ZrTe2 in P63mc, isolated sheet, 1 ML by r²SCAN+rVV10 -> density of states within about 0.2 eV of the Fermi level 0.257 states/eV per atom
NbVFe2 in P4/mmm, (110) surface, 3.9 Å film by LDA (remark: doubtful) -> density of states within about 0.2 eV of the Fermi level 1.328 states/eV per atom, spin polarisation near the Fermi level -15.06 %, largest spin moment on one atom 0.942 μB
CaLaCo4P4 (101) surface in P4/mmm, 3.5 Å thick by HSE06 -> density of states within about 0.2 eV of the Fermi level 0.201 states/eV per atom, spin polarisation near the Fermi level 96.07 %, largest spin moment on one atom 1.419 μB
Rh3In4 in R-3m, (10-11) surface, 11.5 Å film by r²SCAN+SOC -> density of states within about 0.2 eV of the Fermi level 0.601 states/eV per atom
Hf2VPt in P4/mmm by optB86b-vdW -> density of states within about 0.2 eV of the Fermi level 1.032 states/eV per atom, mean Fermi velocity 3.547 10⁵ m/s
Sr2P (11-20) surface in R-3m, 6.7 Å thick by PBEsol -> density of states within about 0.2 eV of the Fermi level 0.651 states/eV per atom
CrP2 in C2/m, (100) surface, 7.1 Å film by r2SCAN -> density of states within about 0.2 eV of the Fermi level 0.481 states/eV per atom
ZrAu2Al in Fm-3m by LDA (remark: doubtful) -> density of states within about 0.2 eV of the Fermi level 0.352 states/eV per atom
Zr5Cu2Al in I4/mmm by PBEsol -> density of states within about 0.2 eV of the Fermi level 0.773 states/eV per atom, shear modulus (Hill average) 48.45 GPa, Young's modulus (Hill average) 127.3 GPa, elastic constant C11 162.9 GPa, elastic constant C12 85.00 GPa, elastic constant C13 92.72 GPa
LaTiAlGe2 (100) surface in I-4m2, 10.2 Å thick by LDA -> density of states within about 0.2 eV of the Fermi level 0.852 states/eV per atom
RuNi4Al5 (101) surface in P4/mmm, 11.4 Å thick by HSE06 -> density of states within about 0.2 eV of the Fermi level 0.333 states/eV per atom
Au2SnBi (001) surface in Pmmn, 7.8 Å thick by r²SCAN+SOC -> density of states within about 0.2 eV of the Fermi level 0.530 states/eV per atom